Calculated properties

formula; case; functional; remark; result
bare Mo(110); "reaction PhCOOH → C7H5O2* + H* (by C-H scission; PhCOOH = benzoic acid), 1.12 nm² cell, gas at 10 Pa"; transition-state theory on r2SCAN+rVV10; "this method missed its lab check on sticking probabilities; assumes that the H is carried off; with estimated vibrations"; "log10 of the site-normalised net rate (s⁻¹) at 150 °C, parallel reactions not considered 2.1; log10 of the site-normalised net rate (s⁻¹) at 250 °C, parallel reactions not considered 3.9; log10 of the site-normalised net rate (s⁻¹) at 350 °C, parallel reactions not considered 4.3; log10 of the site-normalised net rate (s⁻¹) at 450 °C, parallel reactions not considered 4.2"
a-SiO₂ with a surface OH coverage of 4.1 per nm²; "reaction Ru(chd)(CO)3 → Ru(chd)(CO)2* + CO (Ru(chd)(CO)3 = tricarbonyl(1,3-cyclohexadiene)ruthenium) at a full inhibitor layer of bis(dimethylamino)dimethylsilane (bound by SiMe2(NMe2)2 + H* → SiC4H12N* + C2H7N; 2.1 per nm²), cell footprint 1.45 nm², gas pressure set to 10 Pa"; transition-state theory on HSE06-D3(BJ)//r2SCAN+rVV10; "not checked against measurements; one patch of a glass that a learned potential made; the slab has a lower form; with estimated vibrations"; "log10 of the site-normalised net rate (s⁻¹) at 150 °C, parallel reactions not considered -20.2; log10 of the site-normalised net rate (s⁻¹) at 250 °C, parallel reactions not considered -16.4; log10 of the site-normalised net rate (s⁻¹) at 350 °C, parallel reactions not considered -13.8"